Calculations on SrBr2 in P4/n with the relaxation of a second structure type (r2SCAN) yield a DFT energy gap shift ΔE_g on conversion to the rutile-type polymorph of 0.00 eV and a relative change in volume on going to the rutile phase of 20.6 %.

With the relaxation of a second structure type (r2SCAN), we obtain for CaCl2 in Fm-3m a DFT energy gap shift ΔE_g on conversion to the rutile-type polymorph of 0.56 eV and a relative change in volume on going to the rutile phase of 13.6 %.

With the relaxation of a second structure type (r2SCAN), we obtain for fluorite-type PbO2 a DFT energy gap shift ΔE_g on conversion to the rutile-type polymorph of 0.00 eV and a relative change in volume on going to the rutile phase of 12.5 %.

With the relaxation of a second structure type (r2SCAN), we obtain for cubic ZrO2 a DFT energy gap shift ΔE_g on conversion to the rutile-type polymorph of 0.24 eV and a relative change in volume on going to the rutile phase of 17.1 %.